* MgCd3STe3 (P3m1), (11-20) surface, 4.5 Å film: N12-SX calculated electronic band gap 3.30 eV
* tetragonal Li2RaSiS4 (#121): HSE06 calculated electronic band gap 3.85 eV
* orthorhombic ordered Zr0.6Ti0.4N (#71), (010) face, d_slab = 4.4 Å: HSE12s calculated electronic band gap 0.00 eV
* PtFeO2, (11-20) slab, thickness t ≈ 8 Å (ordered-cell indices), Cr substitution at the outermost Fe sites: r²SCAN calculated electronic band gap 0.00 eV
* orthorhombic ZrTi2GeO8 (#35), (100) face, d_slab = 9.7 Å: BEEF-vdW calculated electronic band gap 1.40 eV
* orthorhombic K2AuAgO4 (#38), (010) face, d_slab = 6.4 Å: HSE06 calculated electronic band gap 1.58 eV
* monoclinic GaSbO4 (#12): r²SCAN calculated electronic band gap 2.10 eV
* orthorhombic SrAu3Sn3 (#59), (010) face, d_slab = 11.2 Å: HSE06 calculated electronic band gap 0.00 eV
* ScIBr (P21/m), sheet, 3 layers: r2SCAN+D3(BJ) calculated electronic band gap 0.00 eV
* rhombohedral Fe3Ni (#166), (0001) face, d_slab = 4.8 Å: HISS calculated electronic band gap 0.00 eV
* monoclinic Ta2Cu3Ga (#10): r²SCAN calculated electronic band gap 0.00 eV
* monoclinic K2Cd2STe2 (#12): DD-RSH-CAM calculated electronic band gap 2.79 eV